DFT results

Compound; System; Functional; Remark; Result
baddeleyite-type hafnia; (Mg_Hf–V_O) defect complex, q = -1, S = 1/2, 3-fold coordinated O site with a mean Hf–O distance of 2.08 Å, approximate C1 symmetry; DD-PBE0 on HSE06 geometries; -; "total spin population on the Hf atoms 0.61 electrons; total spin population on the Mg atoms 0.07 electrons; total spin population on the O atoms 0.32 electrons"
HCOOH* + I* → HCOO* + HI* on Mo(111); -; RPBE//rev-vdW-DF2; not checked against measurements; ΔE_rxn (species adsorbed separately) 1.37 eV
Ga₂Se₃ (monolayer, structure type α-In₂Se₃); at +4% biaxial strain, uniform polarization reversal at fixed lattice, starting with the fourfold metal below and sixfold above, s is the path length over all atoms; r2SCAN+rVV10; not checked against measurements; "height of the middle anion above the metals' mean at s = 0.29 Å 0.37 Å; height of the middle anion above the metals' mean at s = 0.58 Å 0.34 Å; height of the middle anion above the metals' mean at s = 0.78 Å 0.31 Å; height of the middle anion above the metals' mean at s = 1.12 Å 0.25 Å; height of the middle anion above the metals' mean at s = 1.45 Å 0.18 Å; height of the middle anion above the metals' mean at s = 1.79 Å 0.11 Å"
second intermediate in the aqueous cleavage of the Si-N bond of Si(NH2)(OH)2-NHSiH3 (a cluster model of silicon nitride) by water; "3 further explicit waters, in pure water, associative path; at this point: adduct"; B3LYP-D4/C-PCM; -; d(Si–N) for the bond to the leaving group 1.964 Å